First-principles data

We ran DFT-r2SCAN on Ag3Zn2Al2 (No. 2) and found that its unscreened Drude ħω_p is 7.35 eV, its lowest unscreened intraband plasma energy over electric-field directions is 6.50 eV, its position of the lowest plasmon resonance is 10.54 eV, its Q_LSP (−ε′/ε″) at 633 nm is 0.86, its solar absorptivity of the opaque material is 21 % and its daylight transmittance of a 10 nm film is 16 %.

When La2Pd2Zn3 (No. 12) is calculated with DFT-r2SCAN, the imaginary part of the dielectric constant due to interband transitions at 0.5 eV is 62, the imaginary part of the dielectric constant due to interband transitions at 0.75 eV is 49, the imaginary part of the dielectric constant due to interband transitions at 1 eV is 38, the imaginary part of the dielectric constant due to interband transitions at 1.25 eV is 32, the imaginary part of the dielectric constant due to interband transitions at 1.5 eV is 26 and the imaginary part of the dielectric constant due to interband transitions at 2 eV is 18.

When Pd5Sn (No. 12) is calculated with DFT-r2SCAN, the DOS at the Fermi level (SOC included) is 0.55 per eV per atom.

We ran DFT-r2SCAN on Mg3Ni2IrIn3 (No. 189) and found that its DOS at the Fermi level (SOC included) is 0.41 per eV per atom.

When K2AgPbBr6 (No. 14) is calculated with r2SCAN+rVV10, the average Bader charge of K is 0.86 e, the average Bader charge of Ag is 0.62 e, the average Bader charge of Pb is 1.22 e and the average Bader charge of Br is -0.59 e.

When RbTaOCl4 (No. 5) is calculated with r2SCAN+rVV10 shifted to the HSE06 gap, the static index of refraction (electronic only) is 1.90, the high-frequency dielectric constant ε∞ is 3.63, the real part of the complex refractive index at 589 nm is 1.96, the static electronic birefringence is 0.054, the Δn(589 nm) is 0.065 and the Abbe number (νd) is 22.

We ran r2SCAN+rVV10 on ZnIn2Bi (No. 123) and found that its spectral width of the hyperbolic regime is 0.00 eV and its avg. Im ε_inter for λ from 800 to 2500 nm is 79.

When Chevrel-phase BiMo6Se8 is calculated with DFT-r2SCAN, the C_abs/V of a small sphere in water (400–700 nm) is 7.9 μm²/μm³ and the C_abs/V of a small sphere in water (700–1350 nm) is 4.7 μm²/μm³.

We ran DFT-r2SCAN on Ca3Zn4Ga2 (No. 12) and found that its Fermi-level density of states is 0.40 per eV per atom.

We ran DFT-r2SCAN on the 119Sn Mössbauer spectrum of Tl2SnO3 (Pnma) and found that its δ(Sn) relative to CaSnO3 or SnO2 is 0.30 mm/s, its quadrupole splitting ΔEQ of Sn is -0.75 mm/s, its electric field gradient Vzz at Sn is 8.83 ×10²¹ V/m² and its asymmetry parameter η of the Sn EFG tensor is 0.36.

When CaCuO2 (No. 63) is calculated with DFT-r2SCAN, the 44 component of the elastic stiffness tensor in Voigt notation is 110 GPa, the 55 component of the elastic stiffness tensor in Voigt notation is 26.0 GPa and the 66 component of the elastic stiffness tensor in Voigt notation is 18.7 GPa.

We ran DFT-r2SCAN on Y2Al2Sn (No. 127) and found that its C_abs/V of a small sphere in water (400–700 nm) is 14 μm²/μm³ and its C_abs/V of a small sphere in water (700–1350 nm) is 4.6 μm²/μm³.

When AgNiSe2 (No. 166) is calculated with DFT-r2SCAN, the orbital-resolved DOS at EF for Ag 4d (eV⁻¹ per Ag atom) is 0.065, the orbital-resolved DOS at EF for Ni 3d (eV⁻¹ per Ni atom) is 0.33 and the orbital-resolved DOS at EF for Se 4p (eV⁻¹ per Se atom) is 0.34.

When Mg15Hf (P-6m2) is calculated with DFT-r2SCAN, the heat of formation is 0.04 eV/atom.

We ran DFT-r2SCAN on Zn4AsNBr2 (I-4) and found that its ab-plane effective electron mass is 0.18 mₑ and its electron effective mass along c is 0.19 mₑ.

We ran DFT-r2SCAN on Ti2Fe2Ir2InGa (No. 115) and found that its Néel transition temperature is 592 K, its magnetic ordering temperature in the mean-field approximation is 716 K, its asymptotic Curie temperature is -359 K, its energy width of the spin-wave spectrum is 255 meV and its highest magnon speed is 69 km/s.

When LaGaSi (No. 109) is calculated with DFT-r2SCAN, the shear modulus of elasticity is 52.9 GPa, the tensile modulus is 130 GPa, the lateral contraction ratio ν is 0.23, the mass per unit volume is 5.84 g cm⁻³, the bulk modulus (K) is 78.4 GPa and the universal elastic anisotropy index is 0.61.

We ran DFT-r2SCAN on Zr3Co8Al (R3m) and found that its Zr 4d electron count per atom (filled states) is 3.2, its normalized first moment of the occupied Zr 4d projected density of states about EF is -2.69 eV, its Co 3d electron count per atom (filled states) is 7.8, its normalized first moment of the occupied Co 3d projected density of states about EF is -2.47 eV, its Al 3p electron count per atom (filled states) is 2.6 and its normalized first moment of the occupied Al 3p projected density of states about EF is -3.57 eV.

We ran DFT-r2SCAN on SrYAu2Ge2 (No. 164) and found that its real part of the dielectric constant at a wavelength of 633 nm is -5.2 and its ε″(633 nm) is 11.

We ran DFT-HSE06 on Ba2CuMgV2F14 (No. 15) and found that its calculated direct band gap is 3.19 eV.

We ran DFT-r2SCAN on ScZr14Nb (No. 38) and found that its orbital-resolved DOS at EF for Sc 3d (eV⁻¹ per Sc atom) is 0.77, its orbital-resolved DOS at EF for Zr 4d (eV⁻¹ per Zr atom) is 1.03 and its orbital-resolved DOS at EF for Nb 4d (eV⁻¹ per Nb atom) is 0.88.

When Sr4In2N (No. 141) is calculated with DFT-r2SCAN (remark: metallic, and in good metals electrons carry most of the heat), the B/G ratio is 1.45, the longitudinal sound velocity is 3.89 km/s, the sound velocity vT (shear mode) is 2.33 km/s, the average speed of sound is 2.58 km/s, the Debye temp. is 247 K and the minimum lattice thermal conductivity κ_min is 0.49 W m⁻¹ K⁻¹.

We ran DFT-r2SCAN on Pd3Bi2Sb (Cmcm) (remark: metallic, and in good metals electrons carry most of the heat) and found that its B/G ratio is 3.97, its longitudinal sound velocity is 3.59 km/s, its sound velocity vT (shear mode) is 1.56 km/s, its average speed of sound is 1.76 km/s, its Debye temp. is 187 K and its minimum lattice thermal conductivity κ_min is 0.48 W m⁻¹ K⁻¹.

When PdPuO4 (No. 14) is calculated with r2SCAN shifted to the HSE06 gap, the refractive index (589 nm, nearly ⊥ bc plane) is 3.23, the refractive index along the b axis at 589 nm is 3.68 and the refractive index n for 589 nm light polarised at 9° to the c axis is 5.08.